formula & space group & system & functional & result \\
\hline
monoclinic Y$_4$ScSe$_7$ & #8 & - & vdW-DF2 & density of states within about 0.4 eV of the Fermi level 0.267 states/eV per atom \\
BeZn₄S₅ & I4̄m2, no. 119 & B-for-Zn substitution (site 2 of 2), 1 in 20 & DFT-PBEsol & substitution energy 3.35 eV \\
AcCN2F & P21/m & (010) surface, 10.3 Å film & mBEEF & electron affinity 1.17 eV \\
rhombohedral Cd$_2$Zn$_3$Se$_5$(11$\bar{2}$0) & #160 & 6.1 Å slab & r²SCAN+D3(BJ)-ATM & electron affinity 3.75 eV \\